Calculated properties

rhombohedral Mo3S3I (R-3) | r2SCAN+SOC | density of states N(E) averaged over approximately E_F ± 0.4 eV 0.566 states/eV per atom
tetragonal Ti2C (dititanium carbide) (I4_1/amd), Mg incorporated on the Ti sublattice (Mg_Ti), substitution level 1/16 | r2SCAN | density of states N(E) averaged over approximately E_F ± 0.4 eV 0.555 states/eV per atom
orthorhombic Al3GaN2PSb (Amm2) | HSE06 | density of states N(E) averaged over approximately E_F ± 0.4 eV 0.104 states/eV per atom
cubic Mo3Ni (Pm-3n) | LDA | density of states N(E) averaged over approximately E_F ± 0.4 eV 1.101 states/eV per atom
trigonal VB2 (vanadium diboride) (P-3m1), F incorporated on the B sublattice (F_B), substitution level 1/36 | OFR2 | density of states N(E) averaged over approximately E_F ± 0.4 eV 0.414 states/eV per atom
CrMo3C2 (Fmm2) | LAK | density of states N(E) averaged over approximately E_F ± 0.4 eV 0.633 states/eV per atom
orthorhombic WP2 (tungsten diphosphide) (Cmc2_1), Se incorporated on the W sublattice (Se_W), substitution level 1/12 | PBEsol | density of states N(E) averaged over approximately E_F ± 0.4 eV 0.191 states/eV per atom
rhombohedral In3Bi3Se8 (R-3m) | OFR2 | density of states N(E) averaged over approximately E_F ± 0.4 eV 0.249 states/eV per atom
trigonal Nb2TiSiC4 (P3m1), vanadium incorporated on the Nb sublattice (site 2 of 2), substitution level 1/8 | r2SCAN-L | density of states N(E) averaged over approximately E_F ± 0.4 eV 0.413 states/eV per atom
rhombohedral CuSbF6 (copper(I) hexafluoroantimonate) (R-3), neutral Sb on the Cu site (Sb_Cu), supercell of 32 atoms | PBEsol (remark: doubtful: it relaxed to a cell whose proportions differ from the given one's by over 8%) | density of states N(E) averaged over approximately E_F ± 0.4 eV 0.263 states/eV per atom | total spin magnetic moment of the cell 0.003 μ_B | maximum local spin moment 0.000 μ_B
tetragonal Pd4AuZn5 (P4/mmm), neutral Zn on the Au site (Zn_Au), supercell of 40 atoms | r2SCAN+rVV10 | density of states N(E) averaged over approximately E_F ± 0.4 eV 0.251 states/eV per atom
Au2Sb (P63/mmc) | r2SCAN+D3(BJ) | density of states N(E) averaged over approximately E_F ± 0.4 eV 0.359 states/eV per atom
Hf2Ge (I4/mcm) | HSE12s | density of states N(E) averaged over approximately E_F ± 0.4 eV 0.309 states/eV per atom
SrPd2InSi (P4/nmm) | rev-vdW-DF2 | density of states N(E) averaged over approximately E_F ± 0.4 eV 0.536 states/eV per atom
tetragonal Fe4Co2SnSi (P-4m2) | HSE03 | density of states N(E) averaged over approximately E_F ± 0.4 eV 0.353 states/eV per atom | spin polarisation in the vicinity of the Fermi level -25.16 % | maximum local spin moment 3.181 μ_B
MgPt12Ga3 (P4/mmm), neutral Pt-on-Ga antisite (site 2 of 2), 32-atom cell | PBEsol | density of states N(E) averaged over approximately E_F ± 0.4 eV 0.765 states/eV per atom